Computed values

## MnFe14Si [Pm-3m, No. 221]
DFT (r2SCAN) results
formation energy: -0.04 eV/atom

## Ca2V3O8(31-1) surface [C2/m, No. 12]
r²SCAN+U results
adsorption energy of H2O on a metal or metalloid ion: -0.93 eV
adsorption energy of NH3 on a metal or metalloid ion: -0.77 eV
adsorption energy of H2O on a metal or metalloid ion less that of NH3: -0.16 eV

## Gd2PdAl3(10-11) surface [P6_3/mmc, No. 194]
DFT (r2SCAN) results
surface energy: 1.36 J/m2

## Zn2GeTe4 [I-42m, No. 121]
r²SCAN+rVV10 results
formation energy: -0.31 eV/atom

## monoclinic gallium monotelluride, Al_i defect
r²SCAN+rVV10, against HSE06's band edges results
defect's deepest level, from the nearer band edge: 0.06 eV

## Co3PdTe8 [C2/m, No. 12]
r²SCAN+rVV10 results
formation energy: -0.22 eV/atom

## Mg2Rh3Si [R-3m, No. 166]
DFT (r2SCAN) results
formation energy: -0.60 eV/atom

## MoBr2Cl [Pmmn]
r²SCANh results
band gap by r2SCANh: 3.16 eV
excess of the least direct gap over the band gap by r2SCANh: 0.00 eV

## Ag2CuSbTe4 [I-42m, No. 121], compare: mixture
DFT-PBEsol results
volume in PBEsol: 30.26 Å³ per atom
formation energy in PBEsol: 0.026 eV per atom

## Sb4Te3Se3 [Cm], start: HSE06
G₀W₀@HSE06 results
least direct gap by G0W0 from HSE06: 0.37 eV
excess of the least direct gap over the band gap by G0W0 from HSE06: 0.00 eV

## MgZn2S3 [Fdd2, No. 43]
r²SCAN+rVV10 results
formation energy: -1.18 eV/atom

## BaAgSF [P4/nmm, No. 129]
HSEsol results
volume: 20.3 Å³/atom